1. chalcopyrite GaAlAs<sub>2</sub>(110) slab (I-42d, tetragonal), 18.0 Å thin film: r2SCAN+SOC (remark: doubtful: it includes the strain energy of another functional's geometry) surface energy 0.80 J/m2
2. MgTiIrAl(110) slab (F-43m, cubic), 8.8 Å thin film: WC (remark: doubtful: it includes the strain energy of another functional's geometry) surface energy 1.89 J/m2